First-principles data

Calculations on antipolar o-ZrO2 (Pbca) containing 6.25% Gd and 6.25% Ga on a cation basis plus compensating V_O on 3.12% of the O sublattice (no applied stress, one SQS realization with cell contents Zr28Gd2Ga2O62) with r2SCAN+rVV10 yield an effective coordination number of Gd of 6.7, an average first-shell bond length of Gd of 2.316 Å, an effective coordination number of Zr of 6.6, an average first-shell bond length of Zr of 2.142 Å, an effective coordination number of Ga of 5.4 and an average first-shell bond length of Ga of 1.990 Å.
With r2SCAN+rVV10, we obtain for polar orthorhombic (Pca21) ZrO2 with Gd on 6.25% of the cation sites and compensating vacancies on 1.56% of the O sites ((111) film at +1% biaxial strain, one quasi-random Zr30Gd2O63 cell) an effective coordination number of Gd of 6.9, an average first-shell bond length of Gd of 2.331 Å, an effective coordination number of Zr of 6.6, an average first-shell bond length of Zr of 2.149 Å, an effective coordination number of O of 3.3 and an average first-shell bond length of O of 2.155 Å.
With r2SCAN+rVV10, we obtain for polar orthorhombic (space group No. 29) Hf0.5Zr0.5O2 co-substituted with Gd (12.5% of cation sites) and Ce (6.25% of cation sites) plus compensating O-site vacancies (3.12% of O sites) (no applied stress, one SQS realization with cell contents Hf13Zr13Gd4Ce2O62) (remark: the polar phase is strongly distorted; a more distorted form of the stress-free polar phase is lower) an effective coordination number of Gd of 7.2, an average first-shell bond length of Gd of 2.340 Å, an effective coordination number of Hf of 6.6, an average first-shell bond length of Hf of 2.134 Å, an effective coordination number of Zr of 6.4 and an average first-shell bond length of Zr of 2.138 Å.
Calculations on tetragonal (P42/nmc) HfO2 with Gd on 3.12% of the cation sites and F on 1.56% of the anion sites (stress-free, one quasi-random Hf31GdO63F cell) with r2SCAN+rVV10 yield an effective coordination number of Gd of 7.6, an average first-shell bond length of Gd of 2.304 Å, an effective coordination number of Hf of 6.5, an average first-shell bond length of Hf of 2.136 Å, an effective coordination number of O of 3.3 and an average first-shell bond length of O of 2.139 Å.
With r2SCAN+rVV10, we obtain for gadolinium-doped Hf0.5Zr0.5O2, monoclinic P21/c polymorph, 6.25% cation-site substitution, 1.56% of O sites vacant as compensation (+3% biaxial strain relative to the polar phase's (001) plane, lowest-energy orientation for this phase, one Hf15Zr15Gd2O63 SQS cell) an effective coordination number of Gd of 6.7, an average first-shell bond length of Gd of 2.304 Å, an effective coordination number of Hf of 6.5, an average first-shell bond length of Hf of 2.128 Å, an effective coordination number of Zr of 6.5 and an average first-shell bond length of Zr of 2.143 Å.
With r2SCAN+rVV10, we obtain for P21/c HfO2 with 12.5% of the cations replaced by Gd and 12.5% by Nb (no applied stress, one SQS realization with cell contents Hf24Gd4Nb4O64) an effective coordination number of Gd of 6.7, an average first-shell bond length of Gd of 2.271 Å, an effective coordination number of Hf of 6.7, an average first-shell bond length of Hf of 2.130 Å, an effective coordination number of Nb of 6.3 and an average first-shell bond length of Nb of 2.041 Å.
Calculations on gadolinium-doped tetragonal HfO2 (space group P42/nmc) with Gd on 6.25% of its cation sites and compensating vacancies on 1.56% of its O sites (-1% biaxial strain relative to the polar phase's (001) plane, lowest-energy orientation for this phase, one Hf30Gd2O63 SQS cell) with r2SCAN+rVV10 (remark: the tetragonal cell is distorted, and is tetragonal only on average; the atoms moved further after the cell was relaxed, which leaves some stress) yield an effective coordination number of Gd of 7.7, an average first-shell bond length of Gd of 2.335 Å, an effective coordination number of Hf of 6.6, an average first-shell bond length of Hf of 2.127 Å, an effective coordination number of O of 3.4 and an average first-shell bond length of O of 2.137 Å.
With r2SCAN+rVV10, we obtain for antipolar orthorhombic (Pbca) HfO2 with Gd on 6.25% of the cation sites and compensating vacancies on 1.56% of the O sites (stress-free, one quasi-random Hf30Gd2O63 cell) an effective coordination number of Gd of 6.9, an average first-shell bond length of Gd of 2.314 Å, an effective coordination number of Hf of 6.7, an average first-shell bond length of Hf of 2.128 Å, an effective coordination number of O of 3.4 and an average first-shell bond length of O of 2.133 Å.
Calculations on polar orthorhombic (Pca21) HfO2 with Gd on 12.5% of the cation sites, Ge on 6.25% of the cation sites and compensating vacancies on 3.12% of the O sites (stress-free, one quasi-random Hf26Gd4Ge2O62 cell) with r2SCAN+rVV10 yield an effective coordination number of Gd of 6.7, an average first-shell bond length of Gd of 2.316 Å, an effective coordination number of Hf of 6.4, an average first-shell bond length of Hf of 2.121 Å, an effective coordination number of Ge of 4.5 and an average first-shell bond length of Ge of 1.826 Å.
With r2SCAN+rVV10, we obtain for gadolinium-doped tetragonal ZrO2 (space group P42/nmc) with Gd on 12.5% of its cation sites and compensating vacancies on 3.12% of its O sites (0% biaxial strain relative to the polar phase's (111) plane, lowest-energy orientation for this phase, one Zr28Gd4O62 SQS cell) (remark: the tetragonal cell is distorted, and is tetragonal only on average) an effective coordination number of Gd of 7.8, an average first-shell bond length of Gd of 2.370 Å, an effective coordination number of Zr of 6.6, an average first-shell bond length of Zr of 2.153 Å, an effective coordination number of O of 3.4 and an average first-shell bond length of O of 2.173 Å.
With r2SCAN+rVV10, we obtain for monoclinic (P21/c) Hf0.5Zr0.5O2 where Gd and Si occupy 12.5% and 6.25% of the cation sites and compensating vacancies occupy 3.12% of the O sites (no applied stress, one SQS realization with cell contents Hf13Zr13Gd4Si2O62) an effective coordination number of Gd of 6.7, an average first-shell bond length of Gd of 2.299 Å, an effective coordination number of Hf of 6.5, an average first-shell bond length of Hf of 2.121 Å, an effective coordination number of Zr of 6.2 and an average first-shell bond length of Zr of 2.126 Å.
With r2SCAN+rVV10, we obtain for monoclinic (P21/c) HfO2 where Gd and Sc occupy 3.12% and 3.12% of the cation sites and compensating vacancies occupy 1.56% of the O sites (no applied stress, one SQS realization with cell contents Hf30GdScO63) an effective coordination number of Gd of 6.7, an average first-shell bond length of Gd of 2.275 Å, an effective coordination number of Hf of 6.7, an average first-shell bond length of Hf of 2.125 Å, an effective coordination number of Sc of 5.9 and an average first-shell bond length of Sc of 2.110 Å.
Calculations on gadolinium-doped Hf0.5Zr0.5O2, monoclinic P21/c polymorph, 12.5% cation-site substitution, 3.12% of O sites vacant as compensation (+2% biaxial strain relative to the polar phase's (001) plane, lowest-energy orientation for this phase, one Hf14Zr14Gd4O62 SQS cell) with r2SCAN+rVV10 yield an effective coordination number of Gd of 6.6, an average first-shell bond length of Gd of 2.307 Å, an effective coordination number of Hf of 6.4, an average first-shell bond length of Hf of 2.120 Å, an effective coordination number of Zr of 6.5 and an average first-shell bond length of Zr of 2.137 Å.
Calculations on antipolar o-Hf0.5Zr0.5O2 (Pbca) containing 6.25% Gd and 6.25% Sc on a cation basis plus compensating V_O on 3.12% of the O sublattice (no applied stress, one SQS realization with cell contents Hf14Zr14Gd2Sc2O62) with r2SCAN+rVV10 yield an effective coordination number of Gd of 6.9, an average first-shell bond length of Gd of 2.320 Å, an effective coordination number of Hf of 6.6, an average first-shell bond length of Hf of 2.126 Å, an effective coordination number of Zr of 6.7 and an average first-shell bond length of Zr of 2.143 Å.
With r2SCAN+rVV10, we obtain for gadolinium-doped tetragonal Hf0.5Zr0.5O2 (space group P42/nmc) with Gd on 6.25% of its cation sites and compensating vacancies on 1.56% of its O sites (no applied stress, one SQS realization with cell contents Hf15Zr15Gd2O63) (remark: the tetragonal cell is distorted, and is tetragonal only on average; the atoms moved further after the cell was relaxed, which leaves some stress) an effective coordination number of Gd of 7.8, an average first-shell bond length of Gd of 2.352 Å, an effective coordination number of Hf of 6.4, an average first-shell bond length of Hf of 2.124 Å, an effective coordination number of Zr of 6.8 and an average first-shell bond length of Zr of 2.159 Å.
Calculations on tetragonal (P42/nmc) ZrO2 with Gd on 12.5% of the cation sites, Si on 6.25% of the cation sites and compensating vacancies on 3.12% of the O sites (stress-free, one quasi-random Zr26Gd4Si2O62 cell) with r2SCAN+rVV10 (remark: the tetragonal cell is distorted, and is tetragonal only on average) yield an effective coordination number of Gd of 7.4, an average first-shell bond length of Gd of 2.334 Å, an effective coordination number of Zr of 6.5, an average first-shell bond length of Zr of 2.146 Å, an effective coordination number of Si of 4.0 and an average first-shell bond length of Si of 1.658 Å.